Calculated properties

Ba2AgAu4Bi3 (P-4m2) was studied in LDA, where its near-Fermi-level density of states (DOS, window half-width ≈ 0.2 eV) equals 0.321 states/eV per atom.

Ba2MgPd (R3m) was studied in SCAN, where its near-Fermi-level density of states (DOS, window half-width ≈ 0.2 eV) equals 0.651 states/eV per atom and its average electron speed at the Fermi level equals 3.445 10⁵ m/s.

Ti2Hf (P6/mmm, No. 191) was studied in PBEsol, where its near-Fermi-level density of states (DOS, window half-width ≈ 0.2 eV) equals 0.893 states/eV per atom, its average electron speed at the Fermi level equals 2.690 10⁵ m/s, its free-carrier plasma energy averaged over all directions equals 3.309 eV, its Drude ħω_p (ab-plane component) equals 3.444 eV, its ħω_p,c equals 3.021 eV and its ⟨ρλ⟩ (orientational average) equals 14.08 10⁻¹⁶ Ω m².

Within LDA, Sc2O (P4/nmm, No. 129) is found to have a near-Fermi-level density of states (DOS, window half-width ≈ 0.2 eV) of 0.792 states/eV per atom.

Nb2ScB4 (Immm, No. 71) was studied in PBEsol, where its near-Fermi-level density of states (DOS, window half-width ≈ 0.2 eV) equals 0.228 states/eV per atom, its VRH shear modulus G equals 216.6 GPa, its modulus of elasticity (Hill average) equals 503.7 GPa, its Poisson's ratio (Voigt–Reuss–Hill average) equals 0.163, its vL (polycrystal) equals 9.338 km/s and its vt (polycrystal) equals 5.925 km/s.

Within r2SCAN, fluorite-type CoSi2 (Fm-3m) (+2% biaxial strain in the (111) plane) is found to have a near-Fermi-level density of states (DOS, window half-width ≈ 0.2 eV) of 0.336 states/eV per atom, an average electron speed at the Fermi level of 7.566 10⁵ m/s, a free-carrier plasma energy averaged over all directions of 6.412 eV, a Drude ħω_p (ab-plane component) of 6.367 eV, a ħω_p,c of 6.501 eV and a ⟨ρλ⟩ (orientational average) of 9.515 10⁻¹⁶ Ω m². Experimentally, unstrained CoSi2 (Fm-3m) has a plasma energy of 5.8 eV (optical).

In4AuPd2 (C2/m, No. 12) (under +3% shear between [010] and [001]) was studied in HSE06, where its near-Fermi-level density of states (DOS, window half-width ≈ 0.2 eV) equals 0.345 states/eV per atom, its E_strain equals 2.414 meV atom⁻¹ and its shear stress τ equals 1.091 GPa.

MgSc2Ni (P4/mmm) was studied in SCAN+rVV10, where its near-Fermi-level density of states (DOS, window half-width ≈ 0.2 eV) equals 0.707 states/eV per atom and its average electron speed at the Fermi level equals 3.711 10⁵ m/s.

Within r2SCAN+SOC, InCu4Ag (F-43m, No. 216) is found to have a near-Fermi-level density of states (DOS, window half-width ≈ 0.2 eV) of 0.363 states/eV per atom.

NbTiCN (R3m) (at 7.5 GPa) was studied in optB88-vdW, where its near-Fermi-level density of states (DOS, window half-width ≈ 0.2 eV) equals 0.350 states/eV per atom and its average electron speed at the Fermi level equals 6.232 10⁵ m/s.

Within r2SCAN, AgCu2Bi (Pmmn) is found to have a near-Fermi-level density of states (DOS, window half-width ≈ 0.2 eV) of 0.293 states/eV per atom.

Within r2SCAN+D3(BJ), HfVInC (P-3m1) is found to have a near-Fermi-level density of states (DOS, window half-width ≈ 0.2 eV) of 0.532 states/eV per atom.

PdYBa2O6 (Fm-3m, No. 225) was studied in vdW-DF3-opt1, where its near-Fermi-level density of states (DOS, window half-width ≈ 0.2 eV) equals 0.824 states/eV per atom.

Within r2SCAN+SOC, SnCu2Au2Sb (I4mm, No. 107) ((001) plane strained biaxially by +2%, remaining dimensions unchanged) is found to have a near-Fermi-level density of states (DOS, window half-width ≈ 0.2 eV) of 0.290 states/eV per atom.

Al5Zn3Sr2 (P-4m2, No. 115) was studied in HSE06 (remark: doubtful), where its near-Fermi-level density of states (DOS, window half-width ≈ 0.2 eV) equals 0.271 states/eV per atom.

TiLaC (Pmmn, No. 59) was studied in r2SCAN, where its near-Fermi-level density of states (DOS, window half-width ≈ 0.2 eV) equals 0.997 states/eV per atom and its ⟨ρλ⟩ (orientational average) equals 15.61 10⁻¹⁶ Ω m².

Within HSE12s, Ga2CuPd3 (P4/mmm, No. 123) is found to have a near-Fermi-level density of states (DOS, window half-width ≈ 0.2 eV) of 0.308 states/eV per atom.

TaScP2 (R-3m, No. 166) was studied in LDA, where its near-Fermi-level density of states (DOS, window half-width ≈ 0.2 eV) equals 0.356 states/eV per atom and its average electron speed at the Fermi level equals 5.376 10⁵ m/s.

Within PBEsol, WNb (Cmme, No. 67) is found to have a near-Fermi-level density of states (DOS, window half-width ≈ 0.2 eV) of 0.631 states/eV per atom, an average electron speed at the Fermi level of 6.208 10⁵ m/s, a free-carrier plasma energy averaged over all directions of 7.243 eV, a ⟨ρλ⟩ (orientational average) of 7.360 10⁻¹⁶ Ω m² and a structural energy difference relative to the Cmmm form of 8.60 meV atom⁻¹.

Within PBEsol+SOC, PtRh2ErB (P4/mmm, No. 123) is found to have a near-Fermi-level density of states (DOS, window half-width ≈ 0.2 eV) of 1.414 states/eV per atom, a maximum local spin moment of 2.550 Bohr magnetons and a largest absolute orbital contribution to an atom's magnetic moment of 3.374 Bohr magnetons.

Within LDA, NiZr4Ge (I422, No. 97) is found to have a near-Fermi-level density of states (DOS, window half-width ≈ 0.2 eV) of 1.183 states/eV per atom.

Cu3PtTa2 (R-3m, No. 166) was studied in PBEsol, where its near-Fermi-level density of states (DOS, window half-width ≈ 0.2 eV) equals 1.097 states/eV per atom.

Within LDA, FeCr2S4 (C2/m) is found to have a near-Fermi-level density of states (DOS, window half-width ≈ 0.2 eV) of 0.628 states/eV per atom.

Within LDA (VWN), ZnNb2Ti3 (Cmmm, No. 65) (at the lattice parameters of Ti3Mo2Zn) is found to have a near-Fermi-level density of states (DOS, window half-width ≈ 0.2 eV) of 1.246 states/eV per atom.

CrNb5 (Cmmm, No. 65) was studied in LDA, where its near-Fermi-level density of states (DOS, window half-width ≈ 0.2 eV) equals 1.244 states/eV per atom.

Within PBEsol, Al5Ta3 (Cmmm, No. 65) is found to have a near-Fermi-level density of states (DOS, window half-width ≈ 0.2 eV) of 0.485 states/eV per atom, a VRH shear modulus G of 76.07 GPa, a modulus of elasticity (Hill average) of 195.2 GPa, a Poisson's ratio (Voigt–Reuss–Hill average) of 0.283, a vL (polycrystal) of 5.356 km/s and a vt (polycrystal) of 2.947 km/s.

Zr2TiAu (P4/mmm) was studied in PBEsol, where its near-Fermi-level density of states (DOS, window half-width ≈ 0.2 eV) equals 0.872 states/eV per atom, its average electron speed at the Fermi level equals 2.574 10⁵ m/s, its VRH shear modulus G equals 41.45 GPa, its modulus of elasticity (Hill average) equals 112.0 GPa, its elastic stiffness constant C11 equals 182.0 GPa and its elastic stiffness constant C12 equals 68.97 GPa.

Within BEEF-vdW, AlB3N3As (R3m, No. 160) is found to have a near-Fermi-level density of states (DOS, window half-width ≈ 0.2 eV) of 0.110 states/eV per atom.

AuAg4 (I4/m) (at 5 GPa) was studied in r2SCAN, where its near-Fermi-level density of states (DOS, window half-width ≈ 0.2 eV) equals 0.246 states/eV per atom.

MoZnN2 (P6_3mc, No. 186) (under biaxial strain of +2% in the (10-10) plane) was studied in r2SCAN+rVV10, where its near-Fermi-level density of states (DOS, window half-width ≈ 0.2 eV) equals 0.025 states/eV per atom, its E_strain equals 15.13 meV atom⁻¹ and its mean biaxial stress (tension positive) equals 11.18 GPa.

Within TM, Pd3ScMg2 (P4/mmm, No. 123) ([110] axis strained uniaxially by +3%) is found to have a near-Fermi-level density of states (DOS, window half-width ≈ 0.2 eV) of 0.427 states/eV per atom.

Within optB88-vdW, Pt2BaAs (I-42d, No. 122) ([110] axis strained uniaxially by -3%) (remark: doubtful) is found to have a near-Fermi-level density of states (DOS, window half-width ≈ 0.2 eV) of 0.308 states/eV per atom.